The (100) facet of Hg₃Zn₂Te₅ (C2) (20.0 Å film) was studied in HISS, where its theoretical lowest direct bandgap equals 1.635 eV. Within PBEsol+D3(BJ), a 2D form of Bi₂Sb₄S₃Te₆ (Cm) (1 layer) is found to have a theoretical lowest direct bandgap of 0.905 eV. A 2D form of Hf₅S₈Se₂ (C2/m) (2 layers) was studied in mTASK, where its theoretical lowest direct bandgap equals 2.081 eV. The (010) facet of Ba₂SrSn₂Sb₄ (C2/m) (10.7 Å film) was studied in hybrid DFT (HSE06), where its theoretical lowest direct bandgap equals 0.394 eV. Within HISS, SrAs (Immm) is found to have a theoretical lowest direct bandgap of 1.397 eV. The (100) facet of ScBiS₃ (P2₁/m) (18.3 Å film) was studied in HISS+SOC, where its theoretical lowest direct bandgap equals 1.533 eV. Cd₂SPo (I4̄2d) was studied in HSEsol, where its theoretical lowest direct bandgap equals 0.631 eV. A (100) film of K2NaNbSe4 (about 12 Å thick (on the ordered crystal's own axes), with Te for the outermost Se) was studied in hybrid DFT (HSE06), where its theoretical lowest direct bandgap equals 2.088 eV. A 2D form of CaMgP₂Se₆ (R3) (2 layers) was studied in MGGAC, where its theoretical lowest direct bandgap equals 3.053 eV. Within hybrid DFT (HSE06), the (100) facet of actinium oxybromide (P4/nmm) (10.7 Å film) is found to have a theoretical lowest direct bandgap of 4.750 eV. Within sX-LDA, Rb₂PdSe₂ (Immm) is found to have a theoretical lowest direct bandgap of 2.091 eV. Within HISS+SOC, a (010) thin film of Li₂TlCl₃ (about 8 Å thick (on the ordered crystal's own axes)) is found to have a theoretical lowest direct bandgap of 4.456 eV.